Crystal, Case, Method, Remark, Result
atomic F on the mixed Co/Si-terminated CoSi2(110) surface, -, rev-vdW-DF2, -, "shortest F-Si distance (adsorbate F, surface Si) 1.65 Å"
IrF6 adsorbed on Ir(211) precovered with 3.7 Si per nm², 1.09 nm² cell, rev-vdW-DF2, it may split as it lands, "shortest F-Si distance (adsorbate F, surface Si) 1.65 Å; shortest F-Ir distance (adsorbate F, surface Ir) 2.08 Å; longest Ir-F bond length in the adsorbate 2.30 Å"